{"compound": "Y₅AgS₈", "space_group": "I4̄, No. 82", "method": "r²SCAN", "4d orbital population per Ag atom (occupied states)": 9.9, "DOS-weighted average of E − E_VBM over occupied Ag 4d states [eV]": -2.87, "4d orbital population per Y atom (occupied states)": 1.8, "3p orbital population per S atom (occupied states)": 4.8, "DOS-weighted average of E − E_VBM over occupied S 3p states [eV]": -2.63}
{"compound": "CaPt₂Ga₂", "space_group": "I4/mmm, No. 139", "method": "r²SCAN", "5d orbital population per Pt atom (occupied states)": 9.0, "centre of gravity of the occupied Pt 5d states with respect to the Fermi energy [eV]": -3.80, "4s orbital population per Ga atom (occupied states)": 1.3, "centre of gravity of the occupied Ga 4s states with respect to the Fermi energy [eV]": -7.14, "4p orbital population per Ga atom (occupied states)": 2.5, "centre of gravity of the occupied Ga 4p states with respect to the Fermi energy [eV]": -3.49}
{"compound": "C₁₈H₁₂BrNO₃", "space_group": "P1, No. 1", "method": "r2SCAN+rVV10", "2p orbital population per C atom (occupied states)": 2.8, "DOS-weighted average of E − E_VBM over occupied C 2p states [eV]": -4.87, "1s orbital population per H atom (occupied states)": 0.7, "DOS-weighted average of E − E_VBM over occupied H 1s states [eV]": -5.82, "2p orbital population per O atom (occupied states)": 4.3, "DOS-weighted average of E − E_VBM over occupied O 2p states [eV]": -4.75}
{"compound": "Na₂HgCdF₈", "space_group": "P1̄, No. 2", "method": "r²SCAN", "5d orbital population per Hg atom (occupied states)": 9.4, "centre of gravity of the occupied Hg 5d states with respect to the Fermi energy [eV]": -5.45, "4d orbital population per Cd atom (occupied states)": 9.8, "centre of gravity of the occupied Cd 4d states with respect to the Fermi energy [eV]": -5.85, "2p orbital population per F atom (occupied states)": 5.6, "centre of gravity of the occupied F 2p states with respect to the Fermi energy [eV]": -2.20}
{"compound": "K2Na2IO6", "space_group": "C2/m", "method": "r²SCAN", "3p orbital population per K atom (occupied states)": 6.0, "DOS-weighted average of E − E_VBM over occupied K 3p states [eV]": -11.96, "5p orbital population per I atom (occupied states)": 1.4, "DOS-weighted average of E − E_VBM over occupied I 5p states [eV]": -5.46, "2p orbital population per O atom (occupied states)": 5.0, "DOS-weighted average of E − E_VBM over occupied O 2p states [eV]": -1.86}
{"compound": "CoNiIr₂", "space_group": "I4̄m2, No. 119", "method": "r²SCAN", "3d orbital population per Co atom (occupied states)": 7.7, "centre of gravity of the occupied Co 3d states with respect to the Fermi energy [eV]": -2.67, "3d orbital population per Ni atom (occupied states)": 8.8, "centre of gravity of the occupied Ni 3d states with respect to the Fermi energy [eV]": -2.17, "5d orbital population per Ir atom (occupied states)": 7.9, "centre of gravity of the occupied Ir 5d states with respect to the Fermi energy [eV]": -3.89}
{"compound": "LiFeF₆", "space_group": "P4₂nm, No. 102", "method": "r2SCAN+U", "3d orbital population per Fe atom (occupied states)": 5.4, "DOS-weighted average of E − E_VBM over occupied Fe 3d states [eV]": -5.31, "2p orbital population per F atom (occupied states)": 5.5, "DOS-weighted average of E − E_VBM over occupied F 2p states [eV]": -1.80}
{"compound": "Sr2AgAs", "space_group": "Amm2", "method": "r2SCAN+rVV10", "4d orbital population per Ag atom (occupied states)": 9.9, "centre of gravity of the occupied Ag 4d states with respect to the Fermi energy [eV]": -4.79, "4s orbital population per As atom (occupied states)": 1.8, "centre of gravity of the occupied As 4s states with respect to the Fermi energy [eV]": -10.04, "4p orbital population per As atom (occupied states)": 4.8, "centre of gravity of the occupied As 4p states with respect to the Fermi energy [eV]": -1.73}
{"compound": "Tm2Ni2Sn", "space_group": "P4/mbm", "method": "r²SCAN", "5p orbital population per Sn atom (occupied states)": 3.0, "centre of gravity of the occupied Sn 5p states with respect to the Fermi energy [eV]": -2.94}
{"compound": "ScMn₂Ge₂", "space_group": "I4/mmm, No. 139", "method": "r²SCAN", "3d orbital population per Sc atom (occupied states)": 1.9, "centre of gravity of the occupied Sc 3d states with respect to the Fermi energy [eV]": -1.92, "3d orbital population per Mn atom (occupied states)": 5.7, "centre of gravity of the occupied Mn 3d states with respect to the Fermi energy [eV]": -2.73, "4s orbital population per Ge atom (occupied states)": 1.4, "centre of gravity of the occupied Ge 4s states with respect to the Fermi energy [eV]": -9.50}
{"compound": "AgAu₅Zn", "space_group": "P4/mmm, No. 123", "method": "r²SCAN", "4d orbital population per Ag atom (occupied states)": 9.9, "centre of gravity of the occupied Ag 4d states with respect to the Fermi energy [eV]": -4.54, "5d orbital population per Au atom (occupied states)": 9.8, "centre of gravity of the occupied Au 5d states with respect to the Fermi energy [eV]": -4.46, "3d orbital population per Zn atom (occupied states)": 10, "centre of gravity of the occupied Zn 3d states with respect to the Fermi energy [eV]": -7.70}
{"compound": "Ba₂MgZn₃Sn₄", "space_group": "P4̄m2, No. 115", "method": "r²SCAN", "5p orbital population per Sn atom (occupied states)": 3.8, "centre of gravity of the occupied Sn 5p states with respect to the Fermi energy [eV]": -2.39}
{"compound": "Li2IrPdN", "space_group": "P4/mmm", "method": "r²SCAN", "5d orbital population per Ir atom (occupied states)": 7.6, "centre of gravity of the occupied Ir 5d states with respect to the Fermi energy [eV]": -3.28, "4d orbital population per Pd atom (occupied states)": 9.5, "centre of gravity of the occupied Pd 4d states with respect to the Fermi energy [eV]": -2.20, "2p orbital population per N atom (occupied states)": 4.3, "centre of gravity of the occupied N 2p states with respect to the Fermi energy [eV]": -5.48}
{"compound": "Y₆PN₂S₃", "space_group": "C2/m, No. 12", "method": "r²SCAN", "4d orbital population per Y atom (occupied states)": 1.8, "centre of gravity of the occupied Y 4d states with respect to the Fermi energy [eV]": -3.55, "3p orbital population per P atom (occupied states)": 3.9, "centre of gravity of the occupied P 3p states with respect to the Fermi energy [eV]": -3.36, "2p orbital population per N atom (occupied states)": 4.2, "centre of gravity of the occupied N 2p states with respect to the Fermi energy [eV]": -3.77}
{"compound": "Rb₄Pu₃HfSe₈", "space_group": "R3̄m, No. 166", "method": "r2SCAN+rVV10", "4p orbital population per Se atom (occupied states)": 4.7, "centre of gravity of the occupied Se 4p states with respect to the Fermi energy [eV]": -3.56}
{"compound": "CuInSn", "space_group": "F4̄3m, No. 216", "method": "r²SCAN", "5s orbital population per Sn atom (occupied states)": 1.4, "centre of gravity of the occupied Sn 5s states with respect to the Fermi energy [eV]": -7.30, "5p orbital population per Sn atom (occupied states)": 2.7, "centre of gravity of the occupied Sn 5p states with respect to the Fermi energy [eV]": -3.37}
{"compound": "SrZn₆Si₂", "space_group": "P4/mmm, No. 123", "method": "r²SCAN", "3d orbital population per Zn atom (occupied states)": 10, "centre of gravity of the occupied Zn 3d states with respect to the Fermi energy [eV]": -8.11, "3p orbital population per Si atom (occupied states)": 3.8, "centre of gravity of the occupied Si 3p states with respect to the Fermi energy [eV]": -3.54}
{"compound": "La2AuZnGe2", "space_group": "Pmm2", "method": "r²SCAN", "5d orbital population per La atom (occupied states)": 2.1, "centre of gravity of the occupied La 5d states with respect to the Fermi energy [eV]": -2.28, "4f orbital population per La atom (occupied states)": 0.2, "centre of gravity of the occupied La 4f states with respect to the Fermi energy [eV]": -1.80, "5d orbital population per Au atom (occupied states)": 9.5, "centre of gravity of the occupied Au 5d states with respect to the Fermi energy [eV]": -5.25}
{"compound": "Na₂UPo₃", "space_group": "C2/m, No. 12", "method": "r2SCAN+rVV10", "6d orbital population per U atom (occupied states)": 2.3, "centre of gravity of the occupied U 6d states with respect to the Fermi energy [eV]": -2.89, "5f orbital population per U atom (occupied states)": 2.9, "centre of gravity of the occupied U 5f states with respect to the Fermi energy [eV]": -0.74, "6p orbital population per Po atom (occupied states)": 4.6, "centre of gravity of the occupied Po 6p states with respect to the Fermi energy [eV]": -1.92}
{"compound": "Co₂(SeO₃)Cl₂", "space_group": "P2₁/m, No. 11", "method": "r2SCAN+U+rVV10", "3d orbital population per Co atom (occupied states)": 7.2, "DOS-weighted average of E − E_VBM over occupied Co 3d states [eV]": -2.90, "4p orbital population per Se atom (occupied states)": 2.0, "DOS-weighted average of E − E_VBM over occupied Se 4p states [eV]": -5.49, "3p orbital population per Cl atom (occupied states)": 5.6, "DOS-weighted average of E − E_VBM over occupied Cl 3p states [eV]": -2.07}
{"compound": "Ca₂Pd₆Sn", "space_group": "C2/m, No. 12", "method": "r²SCAN", "4d orbital population per Pd atom (occupied states)": 9.5, "centre of gravity of the occupied Pd 4d states with respect to the Fermi energy [eV]": -2.75, "5s orbital population per Sn atom (occupied states)": 1.4, "centre of gravity of the occupied Sn 5s states with respect to the Fermi energy [eV]": -8.18, "5p orbital population per Sn atom (occupied states)": 2.8, "centre of gravity of the occupied Sn 5p states with respect to the Fermi energy [eV]": -3.65}
{"compound": "BaCdGaF₇", "space_group": "C2/c, No. 15", "method": "r²SCAN", "5p orbital population per Ba atom (occupied states)": 5.9, "DOS-weighted average of E − E_VBM over occupied Ba 5p states [eV]": -8.79, "4d orbital population per Cd atom (occupied states)": 10, "DOS-weighted average of E − E_VBM over occupied Cd 4d states [eV]": -4.60, "4s orbital population per Ga atom (occupied states)": 0.4, "DOS-weighted average of E − E_VBM over occupied Ga 4s states [eV]": -5.15}
{"compound": "Ba₃LaAg₄", "space_group": "P4/mmm, No. 123", "method": "r²SCAN", "5p orbital population per Ba atom (occupied states)": 6.0, "centre of gravity of the occupied Ba 5p states with respect to the Fermi energy [eV]": -14.40, "5d orbital population per La atom (occupied states)": 2.4, "centre of gravity of the occupied La 5d states with respect to the Fermi energy [eV]": -1.73, "4f orbital population per La atom (occupied states)": 0.1, "centre of gravity of the occupied La 4f states with respect to the Fermi energy [eV]": -1.75}
{"compound": "La₃MnAlS₇", "space_group": "P6₃, No. 173", "method": "r²SCAN", "3p orbital population per S atom (occupied states)": 4.8, "DOS-weighted average of E − E_VBM over occupied S 3p states [eV]": -2.46}
{"compound": "CsRuInH₆", "space_group": "P312, No. 149", "method": "r²SCAN", "5p orbital population per In atom (occupied states)": 1.6, "DOS-weighted average of E − E_VBM over occupied In 5p states [eV]": -2.86, "1s orbital population per H atom (occupied states)": 1.1, "DOS-weighted average of E − E_VBM over occupied H 1s states [eV]": -3.04}
{"compound": "BaAu₂SnSe₄", "space_group": "I222, No. 23", "method": "r2SCAN+rVV10", "5p orbital population per Ba atom (occupied states)": 6.0, "DOS-weighted average of E − E_VBM over occupied Ba 5p states [eV]": -13.61, "5d orbital population per Au atom (occupied states)": 9.6, "DOS-weighted average of E − E_VBM over occupied Au 5d states [eV]": -3.56, "5s orbital population per Sn atom (occupied states)": 1.3, "DOS-weighted average of E − E_VBM over occupied Sn 5s states [eV]": -8.74}
{"compound": "FeCuSb", "space_group": "P4/nmm", "method": "r²SCAN", "3d orbital population per Fe atom (occupied states)": 6.8, "centre of gravity of the occupied Fe 3d states with respect to the Fermi energy [eV]": -2.86, "3d orbital population per Cu atom (occupied states)": 9.7, "centre of gravity of the occupied Cu 3d states with respect to the Fermi energy [eV]": -3.32, "5s orbital population per Sb atom (occupied states)": 1.7, "centre of gravity of the occupied Sb 5s states with respect to the Fermi energy [eV]": -9.79}
{"compound": "Nb2Au", "space_group": "Fmmm", "method": "r²SCAN", "4d orbital population per Nb atom (occupied states)": 4.3, "centre of gravity of the occupied Nb 4d states with respect to the Fermi energy [eV]": -1.97, "5d orbital population per Au atom (occupied states)": 9.5, "centre of gravity of the occupied Au 5d states with respect to the Fermi energy [eV]": -5.27}
{"compound": "RbPt2F11", "space_group": "Ibam", "method": "r²SCAN", "4p orbital population per Rb atom (occupied states)": 6.0, "DOS-weighted average of E − E_VBM over occupied Rb 4p states [eV]": -7.60, "5d orbital population per Pt atom (occupied states)": 7.0, "DOS-weighted average of E − E_VBM over occupied Pt 5d states [eV]": -4.42, "2p orbital population per F atom (occupied states)": 5.5, "DOS-weighted average of E − E_VBM over occupied F 2p states [eV]": -3.14}
{"compound": "Cu10GaAl6", "space_group": "P-31m", "method": "r²SCAN", "3d orbital population per Cu atom (occupied states)": 9.7, "centre of gravity of the occupied Cu 3d states with respect to the Fermi energy [eV]": -3.98, "4s orbital population per Ga atom (occupied states)": 1.0, "centre of gravity of the occupied Ga 4s states with respect to the Fermi energy [eV]": -7.33, "4p orbital population per Ga atom (occupied states)": 2.6, "centre of gravity of the occupied Ga 4p states with respect to the Fermi energy [eV]": -4.33}
{"compound": "Al₆Ge₅", "space_group": "R3̄c, No. 167", "method": "r²SCAN", "3p orbital population per Al atom (occupied states)": 1.8, "DOS-weighted average of E − E_VBM over occupied Al 3p states [eV]": -4.48, "4s orbital population per Ge atom (occupied states)": 1.3, "DOS-weighted average of E − E_VBM over occupied Ge 4s states [eV]": -8.60, "4p orbital population per Ge atom (occupied states)": 3.0, "DOS-weighted average of E − E_VBM over occupied Ge 4p states [eV]": -2.95}
{"compound": "La₂YAg", "space_group": "P4mm, No. 99", "method": "r²SCAN", "4d orbital population per Ag atom (occupied states)": 9.7, "centre of gravity of the occupied Ag 4d states with respect to the Fermi energy [eV]": -5.05}